Calculated properties

Calculations on Ag₃Au₃Zn₂ (Cmcm, orthorhombic) with DFT (r2SCAN) yield an unscreened plasma energy of the conduction electrons of 6.57 eV, a lowest principal unscreened plasma frequency of 6.25 eV, a quasi-static Q_LSPR (−ε_1/ε_2) at 633 nm of 2.4, an α_s (opaque sample) of 16 %, a T_vis of a 10 nm film of 38 % and a hyperbolic window width of 0.00 eV.
Calculations on MgZr₃ (I4/mmm, tetragonal) with DFT (r2SCAN) yield an unscreened plasma energy of the conduction electrons of 2.30 eV, a lowest principal unscreened plasma frequency of 2.16 eV, a lowest-energy plasmon of 15.34 eV, a quasi-static Q_LSPR (−ε_1/ε_2) at 633 nm of 0.18, an α_s (opaque sample) of 37 % and a T_vis of a 10 nm film of 20 %.
With DFT (r2SCAN), we obtain for Sr₂Ag (C2/m, monoclinic) an unscreened plasma energy of the conduction electrons of 3.27 eV, a lowest principal unscreened plasma frequency of 2.87 eV, a lowest-energy plasmon of 4.23 eV, a width of the transparency window above the plasmon of 0.00 eV, a quasi-static Q_LSPR (−ε_1/ε_2) at 633 nm of 1.2 and an α_s (opaque sample) of 31 %.
Calculations on ZrNi₅B₂ (Immm, orthorhombic) with DFT (r2SCAN) yield an unscreened plasma energy of the conduction electrons of 4.02 eV, a lowest principal unscreened plasma frequency of 3.00 eV, a lowest-energy plasmon of 10.02 eV, a quasi-static Q_LSPR (−ε_1/ε_2) at 633 nm of 0.27, an α_s (opaque sample) of 35 % and a T_vis of a 10 nm film of 19 %.
With DFT (r2SCAN), we obtain for La₂Zn₃In₂ (C2/m, monoclinic) an unscreened plasma energy of the conduction electrons of 3.67 eV, a lowest principal unscreened plasma frequency of 3.36 eV, a lowest-energy plasmon of 12.01 eV, a quasi-static Q_LSPR (−ε_1/ε_2) at 633 nm of 0.05, an α_s (opaque sample) of 42 % and a T_vis of a 10 nm film of 22 %.
Calculations on ZrTa₂Nb₆ (C2/m, monoclinic) with DFT (r2SCAN) yield an unscreened plasma energy of the conduction electrons of 5.35 eV, a lowest principal unscreened plasma frequency of 5.27 eV, a lowest-energy plasmon of 10.16 eV, a quasi-static Q_LSPR (−ε_1/ε_2) at 633 nm of 0.36, an α_s (opaque sample) of 31 % and a T_vis of a 10 nm film of 28 %.
With DFT (r2SCAN), we obtain for YFePt₆ (P4/mmm, tetragonal) an unscreened plasma energy of the conduction electrons of 4.20 eV, a lowest principal unscreened plasma frequency of 3.85 eV, a lowest-energy plasmon of 22.45 eV, an α_s (opaque sample) of 38 %, a T_vis of a 10 nm film of 13 % and a hyperbolic window width of 0.00 eV.
Calculations on La₈P₃OS₄ (R3̄m, rhombohedral) with r2SCAN+rVV10 yield an unscreened plasma energy of the conduction electrons of 3.56 eV, a lowest principal unscreened plasma frequency of 3.35 eV, a lowest-energy plasmon of 1.77 eV, a width of the transparency window above the plasmon of 0.13 eV, an α_s (opaque sample) of 52 % and a T_vis of a 10 nm film of 80 %.